DFT results

| formula | symmetry | method | result |
|---|---|---|---|
| europium monosilicide | Cmcm | r2SCAN | modulus of rigidity 38 GPa; Young's modulus of elasticity 92 GPa |
| Li24TiNb7O32 | Cm | r2SCAN | calculated band gap 0.59 eV |